Calculated properties

crystal; space group; case; functional; VBM depth below vacuum [eV]
Mg3ZnO4; Cmmm; (241) surface, ending in Mg3ZnO4 over Mg3ZnO4, from the bulk band edges; DFT-HSE06; 6.3
Sr₃MgPtO₆; R3̄c; (011̄2) facet, outermost layer O, subsurface SrMg, from the bulk band edges; DFT-r2SCAN; 4.3